Calculated properties

## MnRh$_{5}$Ir$_{2}$ (space group I4/mmm, No. 139)
DFT (r2SCAN) results
occupation n_3d per Mn atom: 5.5
DOS-weighted average of E − E$_{F}$ over occupied Mn 3d states: -2.91 eV
occupation n_4d per Rh atom: 8.2
DOS-weighted average of E − E$_{F}$ over occupied Rh 4d states: -3.04 eV
occupation n_5d per Ir atom: 7.8
DOS-weighted average of E − E$_{F}$ over occupied Ir 5d states: -3.84 eV

## LaAcSn$_{6}$ (space group P4/mmm, No. 123), tin-119 Mössbauer spectra
DFT (r2SCAN) results
mean isomer shift δ with respect to CaSnO$_{3}$ or SnO$_{2}$: 2.51 mm/s

## Tb3Al2 (space group P42/mnm)
DFT (r2SCAN) results
ρ × λ (worst axis): 61.7 ×10⁻¹⁶ Ω m²

## LaNbIr2Al (space group I-4m2)
DFT (r2SCAN) results
rigidity modulus: 20.3 GPa
E: 58.5 GPa
Poisson coefficient: 0.44
mass density: 10.7 g/cm3
hydrostatic bulk modulus: 154 GPa
elastic anisotropy (universal index): 0.38